Computed values

r2SCAN on HSE06 geometries gives a nearest-neighbor F$_{\mathrm{O}}$–C$_{\mathrm{O}}$ pair in o-HfO$_{2}$ in Pca2$_{1}$ (charge 0, spin 1/2, on the O site with 3 Hf at a mean 2.10 Å and the O site with 4 Hf at a mean 2.18 Å, about C1 symmetry, nucleus: Hf with 6 O at 2.07 to 2.30 Å and 1 C at 2.23 Å, 2.23 Å from the atom with the most spin) (remark: this charge is never the stable one; the electron may be partly the host's own) a ∫(ρ↑ − ρ↓) dV over the atom's Voronoi cell of 0.046 electrons.

PBEsol on HSE06 geometries predicts that a nearest-neighbor Al$_{\mathrm{Si}}$–Al$_{\mathrm{Si}}$ pair in 4H-SiC (4H polytype, charge 0, spin 1, on the quasi-cubic site of Si and the quasi-cubic site of Si, about Cs symmetry, nucleus: Si with 4 C at 1.84 to 1.89 Å, 1.84 Å from the atom with the most spin) (remark: the ground state is unsure; probably depends on the cell's size) has a ∫(ρ↑ − ρ↓) dV over the atom's Voronoi cell of 0.011 electrons.